Q: What does PBEsol on HSE06 geometries give for Ti on Hf's site next to a vacancy of O in monoclinic HfO2 (P21/c) (charge 0, spin 1, on the O site with 3 Hf at a mean 2.08 Å, about C1 symmetry, nucleus: O with 4 Hf at 2.10 to 2.30 Å, 6.01 Å from the atom with the most spin)?
A: The ¹⁷O isotropic hyperfine coupling constant is -5.83 MHz, the ¹⁷O anisotropic hfi parameter (A∥ − a)/2 is -0.59 MHz, the ¹⁷O CQ is -0.98 MHz and the ∫(ρ↑ − ρ↓) dV over the atom's Voronoi cell is 0.009 electrons.

Q: What does PBEsol on HSE06 geometries give for F on O's site next to F on O's site in alpha-quartz SiO2 (P3221) (charge +1, spin 1/2, about C1 symmetry, nucleus: O with 2 Si at 1.59 to 1.63 Å, 1.59 Å from the atom with the most spin, the lower in isotropic coupling's size of 2 such) (remark: this charge is never the stable one)?
A: The ¹⁷O isotropic hyperfine coupling constant is -37.6 MHz, the ¹⁷O anisotropic hfi parameter (A∥ − a)/2 is -7.91 MHz, the ¹⁷O CQ is -5.33 MHz and the ∫(ρ↑ − ρ↓) dV over the atom's Voronoi cell is 0.050 electrons.

Q: What does r2SCAN on HSE06 geometries give for Ga_Al in α-aluminium oxide (charge +1, spin 1/2, about C1 symmetry, nucleus: O with 3 Al at 1.87 to 1.95 Å and 1 Ga at 2.04 Å, 2.67 Å from the atom with the most spin) (remark: in a test radical the isotropic part was over 25% off the all-electron value)?
A: The ¹⁷O isotropic hyperfine coupling constant is -2.55 MHz and the ¹⁷O anisotropic hfi parameter (A∥ − a)/2 is -4.85 MHz.